Simulation summary

r²SCAN+rVV10 run on tetragonal Ba8Sb5H (I-4) finished: distance to the convex hull = 46 meV/atom, crystal binding energy relative to isolated atoms = 3.65 eV per atom, mass density = 5.07 g/cm³, formation energy per atom including spin-orbit coupling = -1.211 eV per atom
DFT-HSE06 run on tetragonal Ca8As5I (I-4) finished: theoretical smallest valence-to-conduction band separation at the same k-point = 2.38 eV, theoretical Eg^SOC = 2.12 eV, theoretical direct gap Eg,dir with spin-orbit coupling included = 2.28 eV
r²SCAN+rVV10 run on monoclinic Cm(NO3)(OH)2 (P21) finished: number of electrons in occupied 1s states per H atom = 0.3, occupied H 1s band center relative to the valence band maximum = -5.82 eV, number of electrons in occupied 2p states per O atom = 4.6, occupied O 2p band center relative to the valence band maximum = -3.46 eV
DFT-r2SCAN run on KTl2YF6 (P21/c) finished: average Bader volume of K = 19.2 Å³, average Bader volume of Tl = 30.7 Å³, average Bader volume of Y = 12.2 Å³, average Bader volume of F = 17.1 Å³
r²SCAN with spin–orbit coupling run on monoclinic RhI2Cl (C2/m) finished: valence-band spin splitting = 0.00 meV, coefficient α of the SOC-induced valence-band spin splitting = 0.00 eV Å, conduction-band spin splitting = 0.00 meV, SOC-induced spin-splitting parameter α (conduction band) = 0.00 eV Å
r²SCAN+U run on tetragonal AlCrSbO6 (P42nm) finished: net spin moment = 0.0 μ_B/atom
DFT-r2SCAN run on SrMg4Al (Pmma) finished: C44 = 27.6 GPa, C55 = 18.8 GPa, C66 = 41.8 GPa
r²SCAN+rVV10 run on Ba2OTe (Cmcm) finished: oxygen electric field gradient (Vzz) = 1.03 ×10²¹ V/m², O quadrupolar asymmetry parameter ηQ = 0.72, abs(CQ) for O = 0.636 MHz, position of the highest-frequency peak in the oxygen NQR spectrum = 0.176 MHz, tellurium electric field gradient (Vzz) = -9.17 ×10²¹ V/m², Te quadrupolar asymmetry parameter ηQ = 0.85
DFT-r2SCAN run on orthorhombic NbFe2B4 (Immm) finished: V/N = 9 Å3/atom
DFT-r2SCAN run on tetragonal Sr2Ag4Ga3Ge (P-4m2) finished: hyperbolic spectral bandwidth Δ(ħω) = 0.00 eV, mean interband ε″ (800–2500 nm) = 43
r²SCAN shifted to the HSE06 gap run on hexagonal TlGe3TaO9 (P-6c2) finished: photon energy at which the direct absorption coefficient reaches 1 μm⁻¹ = 5.55 eV, theoretical onset energy in excess of the band gap Eg = 0.21 eV, photon energy at which the direct absorption coefficient reaches 10 μm⁻¹ = 5.72 eV, α_direct at λ = 589 nm = 0.00 per μm, theoretical maximum power conversion efficiency of a 0.5 μm thick solar cell from direct absorption = 0.0 %
DFT-r2SCAN run on tetragonal CaRh2Sn2 (P4/nmm) finished: unscreened free-carrier plasma energy ħω_p = 3.82 eV, smallest principal value of unscreened ħω_p = 2.78 eV, lowest plasmon energy ħω_pl = 12.29 eV, −Re(ε)/Im(ε) at a wavelength of 633 nm = 0.63, solar absorptance of an opaque sample = 37 %, VLT (10 nm film) = 37 %